Simulation summary

O-O dimer formed by self-trapped holes (peroxide, defect charge +2) in an amorphous oxide with cation ratio In:Ga:Zn = 3:2:1, on atoms within a few Å of an O site at the top of the valence band, originally bonded to Zn at 1.90 Å, Ga at 1.90 Å, Zn at 1.97 Å, In at 2.18 Å
functional: HSE06 hybrid DFT
remark: a learned potential made the glass; not checked against measurements, and a related check on crystals missed; one site in one model
(0/2+) level's depth below the conduction band minimum: 1.51 eV
(0/2+) level relative to the valence band maximum: 0.87 eV

cleavage of the Ga–P bond by HF in water for the Ga(OH)2(H2O)-PH2 cluster model of GaP, 6 further explicit waters, etchant at 1 mol/L, a path on which the metal first binds the new group
functional: PBE0-D3(BJ)/SMD//B3LYP-D4
remark: this method missed its lab check; the change with temperature is unreliable; the metal has fewer neighbors than in many solids, so may react far more easily than its film; the metal may hold too few waters; ωB97M-V's barriers on metals are below measured ones
base-10 logarithm of the per-bond Eyring rate in s⁻¹ at 80 °C and an etchant concentration of 1 mol L⁻¹: 3.6

chalcopyrite CuTlSe2, r2SCAN structure
functional: HSE06 + Boltzmann transport with a constant mean free path
remark: the same calculation in r2SCAN missed its lab check; its Fermi surface is small, so slight doping could change this greatly; it has a gap, or nearly one, in some functional, so may be no metal
Hall carrier density at 295 K from the absolute value of the average Hall coefficient: 0.000515 ×10²² cm⁻³
ratio of Hall mobility to mean free path (in nm) at 295 K: 19.6 cm² V⁻¹ s⁻¹

a-SiC:H with 42 at.% H (modeled as Si40C44H60), one triplet O2 molecule, at one cell's lowest site, centred 2.07 Å from the nearest atom of the undisturbed glass, closest contact O to H 1.97 Å, at rest
functional: r2SCAN+rVV10
remark: the glass is a bond-switching model; the search can miss sites where the gas takes an electron or reacts
molecular Bader charge: -0.11 e
retained fraction of the free molecule's spin moment, m/m_free: 0.95
molecular bond distance d_mol: 1.231 angstrom
largest atomic displacement u_max (glass atoms only): 0.15 angstrom
energy cost of deforming the glass: 0.07 eV